Computed values

Compound  System  Method  Remark  Initial-state O 1s core-level binding energy shift relative to the O average in the defect-free film [eV]  O 1s binding energy shift without final-state effects, relative to the same atom in the absence of the defect [eV]
amorphous InGaZnO4 (cooled at 270 K/ps)  O atom (bonded to 2 In and 2 Zn; 2.91 Å from the defect) at interstitial H (charge +1; as a hydroxyl; nearest metals Zn at 2.5 Å, Ga at 2.6 Å, In at 2.6 Å, Zn at 2.9 Å and In at 3.1 Å)  r2SCAN  not checked against measurements; a learned potential made the glass; without the cell's charged background, about 0.2 eV higher per unit of positive charge; with the core hole its sign may differ  -0.01  0.18